Computed values

the aqueous cleavage of the Si-O bond of Si(OSiH3)(OH)2-OSiH3 (a cluster model of SiO2) by OH⁻, 3 further explicit waters, etchant at 1 mol/L, associative path by ωB97M-V/SMD//B3LYP-D4 (remark: this method missed its lab check; the change with temperature is unreliable) -> largest free energy barrier at 80 °C measured from the reactants or any preceding minimum 54.8 kJ/mol, log10 of the reaction rate per bond in 1/s from the Eyring equation at 80 °C with 1 M etchant 4.8
Si-Si bond oxidation by H2O2 in water (silicon cluster model SiH(SiH3)2-SiH3), reactants plus 3 explicit H2O, etchant conc. 1 M, multistep oxidative route by ωB97M-V/SMD//B3LYP-D4 (remark: this method missed its lab check; the change with temperature is unreliable) -> largest free energy barrier at 80 °C measured from the reactants or any preceding minimum 143.4 kJ/mol, log10 of the reaction rate per bond in 1/s from the Eyring equation at 80 °C with 1 M etchant -8.3
Ga-As bond breaking by acid hydrolysis (H3O⁺, aqueous) in the Ga(OH)2(H2O)-AsH2 cluster model of GaAs, no further explicit waters, etchant at 1 mol/L, hydrolysis by ωB97M-V/SMD//B3LYP-D4 (remark: this method missed its lab check; the change with temperature is unreliable; the metal has fewer neighbors than in many solids, so may react far more easily than its film; the metal may hold too few waters; with so few waters the separated reactants lie too high, so the etchant seems too reactive; ωB97M-V's barriers on metals are below measured ones) -> largest free energy barrier at 80 °C measured from the reactants or any preceding minimum 78.9 kJ/mol, log10 of the reaction rate per bond in 1/s from the Eyring equation at 80 °C with 1 M etchant 1.2, largest free energy barrier at 160 °C measured from the reactants or any preceding minimum 78.7 kJ/mol, log10 of the reaction rate per bond in 1/s from the Eyring equation at 160 °C with 1 M etchant 3.5
the aqueous oxidation of the Ge-Si bond of GeH(GeH3)(SiH3)-SiH3 (a cluster model of SiGe) by H2O2, 3 further explicit waters, etchant at 1 mol/L, multistep oxidation by ωB97M-V/SMD//B3LYP-D4 (remark: this method missed its lab check; the change with temperature is unreliable; ωB97M-V's barriers for Ge and SiGe are far above those from measured etch rates) -> largest free energy barrier at 80 °C measured from the reactants or any preceding minimum 138.7 kJ/mol, log10 of the reaction rate per bond in 1/s from the Eyring equation at 80 °C with 1 M etchant -7.6
Ge–Si bond cleavage in Ge(SiH3)2F-SiH3 (a cluster model of SiGe) by OH⁻ in aqueous solution, with 3 extra explicit water molecules and 1 M etchant, via an associative route by ωB97M-V/SMD//B3LYP-D4 (remark: this method missed its lab check; the change with temperature is unreliable; ωB97M-V's barriers for Ge and SiGe are far above those from measured etch rates) -> largest free energy barrier at 80 °C measured from the reactants or any preceding minimum 126.4 kJ/mol, log10 of the reaction rate per bond in 1/s from the Eyring equation at 80 °C with 1 M etchant -5.8
reaction in water in which HO2⁻ oxidizes the Si-H bond of SiH(GeH3)2-H (a molecular model of SiGe), reactants plus 3 explicit H2O, etchant conc. 1 M, multistep oxidative route by ωB97M-V/SMD//B3LYP-D4 (remark: this method missed its lab check; the change with temperature is unreliable) -> largest free energy barrier at 80 °C measured from the reactants or any preceding minimum 97.9 kJ/mol, log10 of the reaction rate per bond in 1/s from the Eyring equation at 80 °C with 1 M etchant -1.6
aqueous cleavage of the Si-O bond of Si(CH3)(OH)2-OSiH3 (a cluster model of a low-k organosilicate) by water (helped by H2PO4⁻), with 3 extra explicit water molecules and 1 M etchant, via an associative route by ωB97M-V/SMD//B3LYP-D4 (remark: this method missed its lab check; the change with temperature is unreliable) -> largest free energy barrier at 80 °C measured from the reactants or any preceding minimum 92.7 kJ/mol, log10 of the reaction rate per bond in 1/s from the Eyring equation at 80 °C with 1 M etchant -0.8, largest free energy barrier at 160 °C measured from the reactants or any preceding minimum 108.7 kJ/mol, log10 of the reaction rate per bond in 1/s from the Eyring equation at 160 °C with 1 M etchant -0.1
SiH(OH)2-NHSiH3 + H2O reaction in aqueous solution (Si–N cleavage, silicon nitride cluster model), direct reaction in pure water with 3 more waters included explicitly, no intermediate adduct by ωB97M-V/SMD//B3LYP-D4 (remark: this method missed its lab check; the change with temperature is unreliable; ωB97M-V's Si-N barriers are far below those from measured etch rates) -> largest free energy barrier at 80 °C measured from the reactants or any preceding minimum 90.8 kJ/mol, log10 of the reaction rate per bond in 1/s from the Eyring equation for pure water at 80 °C -0.6, largest free energy barrier at 160 °C measured from the reactants or any preceding minimum 102.9 kJ/mol, log10 of the reaction rate per bond in 1/s from the Eyring equation for pure water at 160 °C 0.5
the aqueous cleavage of the Si-O bond of Si(OSiH3)2Cl-OSiH3 (a cluster model of SiO2) by acid hydrolysis with H3O⁺, 3 further explicit waters, etchant at 1 mol/L, associative path by ωB97M-V/SMD//B3LYP-D4 (remark: this method missed its lab check; the change with temperature is unreliable; a lower path may exist; probably too high, as the hydronium must stay beside the bond) -> largest free energy barrier at 80 °C measured from the reactants or any preceding minimum 127.4 kJ/mol, log10 of the reaction rate per bond in 1/s from the Eyring equation at 80 °C with 1 M etchant -6.0, largest free energy barrier at 160 °C measured from the reactants or any preceding minimum 143.6 kJ/mol, log10 of the reaction rate per bond in 1/s from the Eyring equation at 160 °C with 1 M etchant -4.4
Si-Si bond oxidation by H2O2 in water (silicon cluster model SiH2(OH)-Si(OH)3), reactants plus 3 explicit H2O, etchant conc. 1 M, multistep oxidative route by ωB97M-V/SMD//B3LYP-D4 (remark: this method missed its lab check; the change with temperature is unreliable) -> largest free energy barrier at 80 °C measured from the reactants or any preceding minimum 98.4 kJ/mol, log10 of the reaction rate per bond in 1/s from the Eyring equation at 80 °C with 1 M etchant -1.7
the aqueous cleavage of the Si-Cl bond of Si(OH)3-Cl by OH⁻, 3 further explicit waters, etchant at 1 mol/L, direct path with no adduct by ωB97M-V/SMD//B3LYP-D4 (remark: this method missed its lab check; the change with temperature is unreliable) -> largest free energy barrier at 80 °C measured from the reactants or any preceding minimum 35.5 kJ/mol, log10 of the reaction rate per bond in 1/s from the Eyring equation at 80 °C with 1 M etchant 7.6
Ti–O bond cleavage in Ti(OH)3-OTi(OH)3 (a cluster model of TiO2) by HF2⁻ in aqueous solution, 3 additional explicit water molecules, 1 M etchant, pathway in which the metal first binds the incoming group by ωB97M-V/SMD//B3LYP-D4 (remark: this method missed its lab check; the change with temperature is unreliable; the metal has fewer neighbors than in many solids, so may react far more easily than its film; the metal may hold too few waters; ωB97M-V's barriers on metals are below measured ones; forms with a further bridge, which can be much lower, were left out) -> largest free energy barrier at 80 °C measured from the reactants or any preceding minimum 51.9 kJ/mol, log10 of the reaction rate per bond in 1/s from the Eyring equation at 80 °C with 1 M etchant 5.2
Si-Ge bond oxidation in an aqueous medium with HO2⁻ as the oxidant (SiGe represented by a Si(GeH3)2F-GeH3 cluster), reactants plus 3 explicit H2O, etchant conc. 1 M, multistep oxidative route by ωB97M-V/SMD//B3LYP-D4 (remark: this method missed its lab check; the change with temperature is unreliable; rough, as its top isn't a saddle; ωB97M-V's barriers for Ge and SiGe are far above those from measured etch rates) -> ΔG‡(80 °C, largest rise from reactants or any earlier minimum, incl. off-path) 43.2 kJ/mol, log10 of the reaction rate per bond in 1/s from the Eyring equation at 80 °C with 1 M etchant 6.5
aqueous Si-H hydrolysis of the SiGeSn model cluster Si(SiH3)(SnH3)(OH)-H by H2O, direct reaction in pure water with 3 more waters included explicitly, no intermediate adduct by ωB97M-V/SMD//B3LYP-D4 (remark: this method missed its lab check; the change with temperature is unreliable) -> largest free energy barrier at 80 °C measured from the reactants or any preceding minimum 122.9 kJ/mol, log10 of the reaction rate per bond in 1/s from the Eyring equation for pure water at 80 °C -5.3, largest free energy barrier at 160 °C measured from the reactants or any preceding minimum 137.2 kJ/mol, log10 of the reaction rate per bond in 1/s from the Eyring equation for pure water at 160 °C -3.6
aqueous cleavage of the Si-O bond of Si(OH)3-OB(OH)3⁻ (a cluster model of borosilicate glass) by acid hydrolysis with H3O⁺, with 3 extra explicit water molecules and 1 M etchant, via an associative route by ωB97M-V/SMD//B3LYP-D4 (remark: this method missed its lab check; the change with temperature is unreliable) -> largest free energy barrier at 80 °C measured from the reactants or any preceding minimum 66.3 kJ/mol, log10 of the reaction rate per bond in 1/s from the Eyring equation at 80 °C with 1 M etchant 3.1, largest free energy barrier at 160 °C measured from the reactants or any preceding minimum 77.4 kJ/mol, log10 of the reaction rate per bond in 1/s from the Eyring equation at 160 °C with 1 M etchant 3.6
H3PO4-mediated Sn–O bond scission in aqueous Sn(CH3)(OH)2-OSn(OH)2CH3 (a molecular model of a tin-oxo photoresist), 3 additional explicit water molecules, 1 M etchant, pathway in which the metal first binds the incoming group by ωB97M-V/SMD//B3LYP-D4 (remark: this method missed its lab check; the change with temperature is unreliable; the metal has fewer neighbors than in many solids, so may react far more easily than its film; the metal may hold too few waters; ωB97M-V's barriers on metals are below measured ones; forms with a further bridge, which can be much lower, were left out) -> ΔG‡(80 °C, largest rise from reactants or any earlier minimum, incl. off-path) 28.5 kJ/mol, log10 of the reaction rate per bond in 1/s from the Eyring equation at 80 °C with 1 M etchant 8.6, ΔG‡(160 °C, largest rise from reactants or any earlier minimum, incl. off-path) 31.5 kJ/mol, log10 of the reaction rate per bond in 1/s from the Eyring equation at 160 °C with 1 M etchant 9.2
ethylenediamine-assisted hydrolysis of the Si–Ge bond in SiH2(GeH3)-GeH3 (SiGe cluster model) in aqueous solution, with 3 extra explicit water molecules and 1 M etchant, via an associative route by ωB97M-V/SMD//B3LYP-D4 (remark: this method missed its lab check; the change with temperature is unreliable; ωB97M-V's barriers for Ge and SiGe are far above those from measured etch rates) -> largest free energy barrier at 80 °C measured from the reactants or any preceding minimum 79.8 kJ/mol, log10 of the reaction rate per bond in 1/s from the Eyring equation at 80 °C with 1 M etchant 1.1
the aqueous cleavage of the Si-N bond of Si(NH2)F2-NHSiH3 (a cluster model of silicon nitride) by HF, 3 further explicit waters, etchant at 1 mol/L, associative path by ωB97M-V/SMD//B3LYP-D4 (remark: this method missed its lab check; the change with temperature is unreliable; ωB97M-V's Si-N barriers are far below those from measured etch rates) -> largest free energy barrier at 80 °C measured from the reactants or any preceding minimum 49.3 kJ/mol, log10 of the reaction rate per bond in 1/s from the Eyring equation at 80 °C with 1 M etchant 5.6
F⁻-induced Si–N bond scission in the SiCN model cluster Si(OH)3-N(CH3)2 in water, with 3 extra explicit water molecules and 1 M etchant, via an associative route by ωB97M-V/SMD//B3LYP-D4 (remark: this method missed its lab check; the change with temperature is unreliable; ωB97M-V's Si-N barriers are far below those from measured etch rates) -> largest free energy barrier at 80 °C measured from the reactants or any preceding minimum 59.3 kJ/mol, log10 of the reaction rate per bond in 1/s from the Eyring equation at 80 °C with 1 M etchant 4.1
reaction in water in which HO2⁻ oxidizes the Si-H bond of Si(GeH3)(SiH3)2-H (a molecular model of SiGe), reactants plus 3 explicit H2O, etchant conc. 1 M, multistep oxidative route by ωB97M-V/SMD//B3LYP-D4 (remark: this method missed its lab check; the change with temperature is unreliable; probably too high, as this functional overestimates saddles with a long O-O bond) -> largest free energy barrier at 80 °C measured from the reactants or any preceding minimum 103.3 kJ/mol, log10 of the reaction rate per bond in 1/s from the Eyring equation at 80 °C with 1 M etchant -2.4
aqueous cleavage of the Si-N bond of Si(OH)2-NH in the ring Si(OH)2NH(SiH2NH)2 (a cluster model of silicon nitride) by HF with H3O⁺, associative reaction path, 1 M etchant as a preformed complex, 3 added explicit waters by ωB97M-V/SMD//B3LYP-D4 (remark: this method missed its lab check; the change with temperature is unreliable; ωB97M-V's Si-N barriers are far below those from measured etch rates) -> largest free energy barrier at 80 °C measured from the reactants or any preceding minimum 31.5 kJ/mol, per-bond log10 TST rate (rate in s⁻¹) for 1 M preassociated etchant at T = 80 °C 8.2
aqueous cleavage of the Si-O bond of SiF2-O in the ring SiF2O(SiH2O)3 (a cluster model of SiO2) by HF with H3O⁺, associative reaction path, 1 M etchant as a preformed complex, 3 added explicit waters by ωB97M-V/SMD//B3LYP-D4 (remark: this method missed its lab check; the change with temperature is unreliable) -> largest free energy barrier at 80 °C measured from the reactants or any preceding minimum 64.6 kJ/mol, per-bond log10 TST rate (rate in s⁻¹) for 1 M preassociated etchant at T = 80 °C 3.3
F⁻-induced Ge–Si bond scission in the SiGe model cluster Ge(OH)2F-SiH3 in water, with 3 extra explicit water molecules and 1 M etchant, via an associative route by ωB97M-V/SMD//B3LYP-D4 (remark: this method missed its lab check; the change with temperature is unreliable; B3LYP-D4 and ωB97M-V disagree, so the saddle may be misplaced; ωB97M-V's barriers for Ge and SiGe are far above those from measured etch rates) -> largest free energy barrier at 80 °C measured from the reactants or any preceding minimum 167.1 kJ/mol, log10 of the reaction rate per bond in 1/s from the Eyring equation at 80 °C with 1 M etchant -11.8
attack of HF in water that breaks the Si-Si bond of Si(GeH3)2(OH)-SiH3 (a model cluster for SiGe), with 3 extra explicit water molecules and 1 M etchant, via an associative route by ωB97M-V/SMD//B3LYP-D4 (remark: this method missed its lab check; the change with temperature is unreliable) -> largest free energy barrier at 80 °C measured from the reactants or any preceding minimum 104.0 kJ/mol, log10 of the reaction rate per bond in 1/s from the Eyring equation at 80 °C with 1 M etchant -2.5
the aqueous cleavage of the Si-C bond of Si(OH)3-CH2SiH3 (a cluster model of SiC or SiCO) by F⁻, 1 further explicit water, etchant at 1 mol/L, associative path by ωB97M-V/SMD//B3LYP-D4 (remark: this method missed its lab check; the change with temperature is unreliable; B3LYP-D4 and ωB97M-V disagree, so the saddle may be misplaced; with so few waters the separated reactants lie too high, so the etchant seems too reactive) -> largest free energy barrier at 80 °C measured from the reactants or any preceding minimum 103.1 kJ/mol, log10 of the reaction rate per bond in 1/s from the Eyring equation at 80 °C with 1 M etchant -2.4
aqueous cleavage of the Si-N bond of Si(OH)2-NH in the ring Si(OH)2NH(SiH2NH)3 (a cluster model of silicon nitride) by water, extra explicit H2O: 3, medium: pure water, mechanism: associative by ωB97M-V/SMD//B3LYP-D4 (remark: this method missed its lab check; the change with temperature is unreliable; a lower path may exist; ωB97M-V's Si-N barriers are far below those from measured etch rates) -> largest free energy barrier at 80 °C measured from the reactants or any preceding minimum 99.5 kJ/mol, log10 of the reaction rate per bond in 1/s from the Eyring equation for pure water at 80 °C -1.9, largest free energy barrier at 160 °C measured from the reactants or any preceding minimum 117.5 kJ/mol, log10 of the reaction rate per bond in 1/s from the Eyring equation for pure water at 160 °C -1.2
Sc-N bond breaking by HF(aq) in ScN modeled as a Sc(OH)2(H2O)-NHSc(OH)2(H2O) cluster, 3 additional explicit water molecules, 1 M etchant, pathway in which the metal first binds the incoming group by ωB97M-V/SMD//B3LYP-D4 (remark: this method missed its lab check; the change with temperature is unreliable; the metal has fewer neighbors than in many solids, so may react far more easily than its film; the metal may hold too few waters; ωB97M-V's barriers on metals are below measured ones; forms with a further bridge, which can be much lower, were left out) -> largest free energy barrier at 80 °C measured from the reactants or any preceding minimum 68.4 kJ/mol, log10 of the reaction rate per bond in 1/s from the Eyring equation at 80 °C with 1 M etchant 2.8
Si–O bond cleavage in Si(OH)3-OSiH3 (SiO2 cluster model) by OH⁻ and N(CH3)4⁺ in aqueous solution, associative reaction path, 1 M etchant as a preformed complex, 3 added explicit waters by ωB97M-V/SMD//B3LYP-D4 (remark: this method missed its lab check; the change with temperature is unreliable) -> largest free energy barrier at 80 °C measured from the reactants or any preceding minimum 53.9 kJ/mol, per-bond log10 TST rate (rate in s⁻¹) for 1 M preassociated etchant at T = 80 °C 4.9
aqueous cleavage of the Si-O bond of Si(OH)3-OH by OH⁻, with 3 extra explicit water molecules and 1 M etchant, via an associative route by ωB97M-V/SMD//B3LYP-D4 (remark: this method missed its lab check; the change with temperature is unreliable) -> largest free energy barrier at 80 °C measured from the reactants or any preceding minimum 51.7 kJ/mol, log10 of the reaction rate per bond in 1/s from the Eyring equation at 80 °C with 1 M etchant 5.2
aqueous cleavage of the Si-N bond of SiF3-N(SiH3)2 (a cluster model of silicon nitride) by water (helped by NH4⁺), with 3 extra explicit water molecules and 1 M etchant, via an associative route by ωB97M-V/SMD//B3LYP-D4 (remark: this method missed its lab check; the change with temperature is unreliable; ωB97M-V's Si-N barriers are far below those from measured etch rates) -> largest free energy barrier at 80 °C measured from the reactants or any preceding minimum 52.6 kJ/mol, log10 of the reaction rate per bond in 1/s from the Eyring equation at 80 °C with 1 M etchant 5.1
the aqueous cleavage of the Si-Ge bond of SiH2(GeH3)-GeH3 (a cluster model of SiGe) by HO2⁻ (keeping its O-O bond), 3 further explicit waters, etchant at 1 mol/L, associative path by ωB97M-V/SMD//B3LYP-D4 (remark: this method missed its lab check; the change with temperature is unreliable; ωB97M-V's barriers for Ge and SiGe are far above those from measured etch rates) -> largest free energy barrier at 80 °C measured from the reactants or any preceding minimum 45.5 kJ/mol, log10 of the reaction rate per bond in 1/s from the Eyring equation at 80 °C with 1 M etchant 6.1
Si-O bond breaking by H2SO4(aq) in SiO2 modeled as a Si(OSiH3)3-OH cluster, associative reaction path, 1 M etchant as a preformed complex, 3 added explicit waters by ωB97M-V/SMD//B3LYP-D4 (remark: this method missed its lab check; the change with temperature is unreliable) -> largest free energy barrier at 80 °C measured from the reactants or any preceding minimum 85.4 kJ/mol, per-bond log10 TST rate (rate in s⁻¹) for 1 M preassociated etchant at T = 80 °C 0.2, largest free energy barrier at 160 °C measured from the reactants or any preceding minimum 102.3 kJ/mol, per-bond log10 TST rate (rate in s⁻¹) for 1 M preassociated etchant at T = 160 °C 0.6